Crystal	Symmetry	Case	Theory	Remark	Formation enthalpy [eV atom⁻¹]
ZrPdIn2	P4/mmm, tetragonal	-	rev-vdW-DF2	doubtful: it includes the strain energy of another functional's geometry	-0.43
SrBe2N2	I4/mcm, tetragonal	-	PET-OMat-S (machine-learned potential)	-	-1.10
TiMoS2Se2	Pm, monoclinic	-	rVV10	-	-0.93
Ag4C4N4TeS3	Pm, monoclinic	-	PBEsol	-	0.31
Pb5STe2Se2	Imm2, orthorhombic	-	SevenNet-l3i5 (machine-learned potential)	-	-0.48
TiVO4	Pmma, orthorhombic	-	r2SCAN	-	-2.95
Zr2VCo3	R-3m, rhombohedral	-	AM05	-	-0.38
BaSrMgS2I2	I4mm	-	r2SCAN	-	-2.09
SrMg2I6	C2/m, monoclinic	2D sheet, 1 layer	SevenNet-l3i5+D3(BJ) (machine-learned potential)	-	-1.49
SrInP	Pnma, orthorhombic	-	LDA	-	-0.83
Pt3Au2Cu4	C2/m, monoclinic	-	HSE06	doubtful: it includes the strain energy of another functional's geometry	-0.13
Mo2CoNi3Si6	Pm, monoclinic	-	r2SCAN	-	-0.25
ScTeSe4	C2/m	-	mBEEF	doubtful: it includes the strain energy of another functional's geometry	-0.64
Ru7Ir3	P-6m2, hexagonal	-	BLYP	-	0.00
Cs2Ga2P2O	C2/m	-	PBEsol	-	-0.87
WPt8	I4/mmm, tetragonal	-	PET-OMAD-S (machine-learned potential)	-	-0.23
AgBS2	C2/c	-	BEEF-vdW	doubtful: it includes the strain energy of another functional's geometry	-0.31
SrAuBiSe3	P2_1/m, monoclinic	-	HSE06	doubtful: it includes the strain energy of another functional's geometry	-0.86
Zr6AuAg	I4/mmm, tetragonal	-	HSE06	doubtful: it includes the strain energy of another functional's geometry	-0.18
Cs3IrF6	C2/m	-	r2SCAN+rVV10+SOC	doubtful: it includes the strain energy of another functional's geometry	-2.54
ZrTi2N4	Cmcm, orthorhombic	-	PBEsol	-	-1.64
NaRhS2	P-3m1	-	LDA	doubtful: it includes the strain energy of another functional's geometry	-0.90
Sc5IrIn4	P4/mmm, tetragonal	-	MACE-MPA-0 (machine-learned potential)	-	-0.56
Ag2HgSiOTeSe2	Cm, monoclinic	-	r2SCAN	-	-0.48